Computed values

cubic RhCoAl2 in Fm-3m, No. 225, Fe_{Co} defect, 1 in 8 by MACE-MPA-0 (machine-learned potential) -> substitutional energy 0.4 eV
triclinic Sc3S4 in P-1, No. 2, Se_{S} defect (4-fold site), 1 in 16 by LDA (remark: doubtful: it includes the strain energy of another functional's geometry) -> substitutional energy 0.7 eV
cubic MgV4S8 in F-43m, No. 216, Te_{S} defect (4-fold site), 1 in 32 by GGA-PBEsol (remark: doubtful: it includes the strain energy of another functional's geometry) -> substitutional energy 1.4 eV
cubic HfZrV4 in F-43m, No. 216, Ti_{Hf} defect, 1 in 4 by PET-OMat-S (machine-learned potential) -> substitutional energy 0.2 eV
trigonal Ti3Mn8Al in P3m1, No. 156, Zr_{Ti} defect (next to 3 Al, 12 Mn and 1 Ti), 1 in 9 by PET-OMAD-S (machine-learned potential) -> substitutional energy 0.4 eV
hexagonal V2Ru3Ir3 in P-6m2, No. 187, Pt_{Ir} defect, 1 in 9 by r²SCAN -> substitutional energy 0.0 eV
orthorhombic Mg2LaTaN4 in Pmn21, No. 31, P_{N} defect (site 1 of 3), 1 in 16 by GGA-PBEsol -> substitutional energy 1.3 eV
orthorhombic AuCuZn2 in Pmmn, No. 59, Co_{Cu} defect, 1 in 8 by r2SCAN+rVV10 (remark: doubtful: it includes the strain energy of another functional's geometry) -> substitutional energy 0.4 eV
Ag2HgSnSe4 in Pmn21, In substituting for Ag, 1 in 8 by r²SCAN (remark: doubtful) -> substitutional energy 0.0 eV
tetragonal LaRuGe3 in I4mm, No. 107, As_{Ge} defect (5-fold site), 1 in 15 by HSE06 -> substitutional energy -0.5 eV
anticotunnite magnesium silicide, Sn_{Mg} defect (12-fold site), 1 in 16 by OFR2 (remark: doubtful: it includes the strain energy of another functional's geometry) -> substitutional energy 0.9 eV
NbS in P3m1, Hf substituting for Nb, 1 in 18 by HSE06 -> substitutional energy -1.0 eV